Calculated properties

We ran PBE on a neutral Mo vacancy in ordered W$_{0.5}$Mo$_{0.5}$N in P3m1 (under +1% of biaxial strain in the (0001) plane, 36-atom cell, from the pure elements) and found that its defect formation energy is -2.0 eV. When a neutral Se vacancy (site 4 of 5) in a sheet of In$_{4}$Ga$_{2}$Se$_{5}$S (36-atom cell, from the pure elements) is calculated with PBEsol, the defect formation energy is 2.0 eV.